Simulation summary

When Rb3PaU3Se8 [R-3m, no. 166] is calculated with r²SCAN+rVV10, the electric field gradient (EFG) V_zz at rubidium nuclei is -4.41 ×10²¹ V/m², the rubidium electric field gradient (EFG) asymmetry parameter is 0.40, the size of the Rb NMR quadrupolar coupling C_Q is 14.2 MHz and the highest nuclear quadrupole resonance frequency of rubidium is 7.30 MHz.
We ran r2SCAN on NiAu2Zn4 [I4/mmm, no. 139] and found that its electric field gradient (EFG) V_zz at gold nuclei is -5.65 ×10²¹ V/m² and its gold electric field gradient (EFG) asymmetry parameter is 0.00.
When MgFeIr4Ga2 [P4/mmm] is calculated with r2SCAN, the electric field gradient (EFG) V_zz at iridium nuclei is -1.05 ×10²¹ V/m², the iridium electric field gradient (EFG) asymmetry parameter is 0.65, the size of the Ir NMR quadrupolar coupling C_Q is 20.7 MHz and the highest nuclear quadrupole resonance frequency of iridium is 11.0 MHz.
When HgZnS2 [Pna21, no. 33] is calculated with r2SCAN, the electric field gradient (EFG) V_zz at mercury nuclei is 2.53 ×10²¹ V/m², the mercury electric field gradient (EFG) asymmetry parameter is 0.80, the size of the Hg NMR quadrupolar coupling C_Q is 23.7 MHz and the highest nuclear quadrupole resonance frequency of mercury is 13.1 MHz.
We ran r2SCAN on CsHgAsO4 [P-1, no. 2] and found that its electric field gradient (EFG) V_zz at mercury nuclei is -44.8 ×10²¹ V/m² and its mercury electric field gradient (EFG) asymmetry parameter is 0.48.
When IrTe7Br7 [P-1, no. 2] is calculated with r²SCAN+rVV10, the electric field gradient (EFG) V_zz at iridium nuclei is -3.69 ×10²¹ V/m², the iridium electric field gradient (EFG) asymmetry parameter is 0.15, the size of the Ir NMR quadrupolar coupling C_Q is 72.9 MHz and the highest nuclear quadrupole resonance frequency of iridium is 36.6 MHz.
We ran r2SCAN on CaIrZnSi2 [I-4m2, no. 119] and found that its electric field gradient (EFG) V_zz at silicon nuclei is -1.60 ×10²¹ V/m².
When BaAu2Al3 [Cmcm] is calculated with r2SCAN, the electric field gradient (EFG) V_zz at gold nuclei is -6.19 ×10²¹ V/m² and the gold electric field gradient (EFG) asymmetry parameter is 0.40.
We ran r2SCAN on Sr8Pt2Au3 [Cmmm, no. 65] and found that its electric field gradient (EFG) V_zz at platinum nuclei is -2.78 ×10²¹ V/m² and its platinum electric field gradient (EFG) asymmetry parameter is 0.72.
We ran r2SCAN on Y2FeIrSi2 [P-4m2, no. 115] and found that its electric field gradient (EFG) V_zz at iron nuclei is -0.78 ×10²¹ V/m², its iron electric field gradient (EFG) asymmetry parameter is 0.41, its electric field gradient (EFG) V_zz at iridium nuclei is 7.76 ×10²¹ V/m² and its iridium electric field gradient (EFG) asymmetry parameter is 0.07.
When KUAu2Sb2 [P-3m1, no. 164] is calculated with r²SCAN+rVV10, the electric field gradient (EFG) V_zz at gold nuclei is 32.4 ×10²¹ V/m² and the gold electric field gradient (EFG) asymmetry parameter is 0.00.
We ran r2SCAN on Hf2IrAu3 [P4mm, no. 99] and found that its electric field gradient (EFG) V_zz at iridium nuclei is -24.9 ×10²¹ V/m², its iridium electric field gradient (EFG) asymmetry parameter is 0.00, its size of the Ir NMR quadrupolar coupling C_Q is 491 MHz and its highest nuclear quadrupole resonance frequency of iridium is 245 MHz.
When YPt [Cmcm, no. 63] is calculated with r2SCAN, the electric field gradient (EFG) V_zz at platinum nuclei is -14.6 ×10²¹ V/m² and the platinum electric field gradient (EFG) asymmetry parameter is 0.99.
When Hf2ZrPt2 [P4/mbm, no. 127] is calculated with r2SCAN, the electric field gradient (EFG) V_zz at hafnium nuclei is 12.5 ×10²¹ V/m², the hafnium electric field gradient (EFG) asymmetry parameter is 0.70, the size of the Hf NMR quadrupolar coupling C_Q is 1022 MHz and the highest nuclear quadrupole resonance frequency of hafnium is 207 MHz.
When MnPtTe4 [C2/m, no. 12] is calculated with r²SCAN+rVV10, the electric field gradient (EFG) V_zz at platinum nuclei is -4.16 ×10²¹ V/m² and the platinum electric field gradient (EFG) asymmetry parameter is 0.94.
When TaRhIr2 [P4/mmm, no. 123] is calculated with r2SCAN, the electric field gradient (EFG) V_zz at iridium nuclei is 4.47 ×10²¹ V/m², the iridium electric field gradient (EFG) asymmetry parameter is 0.63, the size of the Ir NMR quadrupolar coupling C_Q is 88.2 MHz and the highest nuclear quadrupole resonance frequency of iridium is 47.0 MHz.